Calculated properties

At the DFT (r2SCAN) level, an extra In atom in amorphous La2O3 (charge +2, mean over cells' lowest sites) (remark: this method missed its lab check; a learned potential made the glass; an electronic state is unsure) shows a first-neighbour distance of the In atom of 2.08 Å.

According to DFT (r2SCAN), In on Si's site at the Si core of the basal 90° Shockley partial in SiC (P63mc) (4H polytype, Burgers vector 1/3⟨1-100⟩, line along ⟨11-20⟩, glide plane (0001), core structure: glide set, with the single-period reconstruction, one defect per 12.3 Å of line) has a distance between In and its closest neighboring atom at the core, charge -1 of 2.16 Å, a q_Löwdin(In) at the dislocation core, defect charge q = -1 of 0.68 e, a distance from the dislocation core center to the most stable site, q = -1 of 2.4 Å and an excess Voronoi volume, in the undecorated dislocation core, of the lowest-energy site for defect charge -1 of 6.2 %.